With HISS, we obtain for hydrogen interstitial (H_i) in low-density amorphous InGaZnO₄, density 5.53 g/cc (model 4 (168 atoms/cell), Fermi level at E_C, reservoir ½H₂) (remark: a learned potential made the glass; not checked against measurements; corrected for the glass's own relaxation) a minimum formation energy among the sites for charge +1 of -0.58 eV.